First-principles data

Ga2SiO5 [P-1]
functional: r2SCAN meta-GGA
κ_ph,a (300 K, r2SCAN BTE): 8.66 W m⁻¹ K⁻¹
κ_lat,b (300 K, BTE, r2SCAN): 7.67 W m⁻¹ K⁻¹
c-axis lattice thermal conductivity at room temperature from the Boltzmann transport equation with r2SCAN: 8.25 W m⁻¹ K⁻¹
Λ_50 at room temperature (phonon BTE, r2SCAN): 87.1 nm
directionally averaged lattice thermal conductivity κ_l at room temperature for a monoisotopic composition (Peierls–Boltzmann equation, r2SCAN): 8.12 W m⁻¹ K⁻¹
relative weight of four-phonon processes in the scattering of heat-conducting phonons at room temperature (r2SCAN Boltzmann transport): 4.7 %

PtCrSbO6 [P21], gap: own, wavelength: 589, thickness: 50
functional: r2SCAN+U with independent particles and r2SCAN+U's gap, at long wavelengths
static refractive index in the independent-particle approximation: 2.53
static birefringence Δn (IPA): 0.187

Nb₃P [I4̄]
functional: phonons alone in r2SCAN, at 300 K
electron mean free path λ (300 K): 1.3 nm
electron-phonon resistivity ρ_e-ph at room temperature: 260.82 uOhm cm

vanadium(IV) selenide (VSe₂) [P6̄m2]
functional: r2SCAN+rVV10
remark: the magnetic order is undecided
magnetic moment per atom: 0.00 μB/atom